When W on In's site next to a vacancy of Ga in InGaZnO4 (P2/m) (with its cations ordered, on the In site with 6 O neighbours at a mean 2.19 Å, net spin 1 μB at charge +1 and 0 μB at charge 0, in a metastable form at charge +1) is calculated with HISS + one-dimensional multiphonon theory with HSE06 coupling (remark: the same atoms are lower as another defect; other routes probably dominate; such values missed their lab check badly, and real capture can be far faster), the direct multiphonon electron capture cross-section at room temperature, charge state +1 is 2.5e-18 cm².
We ran LDA on rescaled PBEsol geometries on the step edge parallel to [010] between (100) terraces of W (Im-3m, #229) (non-reconstructed (501) vicinal slab, 1 ML step height, 7.9 Å terrace width) (remark: the same calculation in r2SCAN+rVV10 missed its lab check; the unreconstructed terrace may be unstable against steps) and found that its energy to form one repeat length of step edge is -55 meV and its ledge energy per unit length is -17.5 meV/Å.